First-principles data

Al₃N₄Y in Cm, Ru at the Al position, alloy with ordered site occupancy, 2a crystallographic site with 4 adjacent nitrogen atoms, 1.95 Å away on average
functional: r2SCAN meta-GGA
nearest-neighbour distance d_NN of Ru (neighbour: N), charge 0: 1.96 Å
Ru off-site displacement, q = 0: 0.12 Å
nearest-neighbour distance d_NN of Ru (neighbour: N), charge -1: 2.06 Å
Ru off-site displacement, q = -1: 0.27 Å